compound & space group & system & theory & ionization potential [eV] \\
\hline
Cs$_2$ScAgF$_6$ & #225 & (110)-oriented surface, slab thickness = 9.5 Å & r2SCAN+rVV10 & 6.19 \\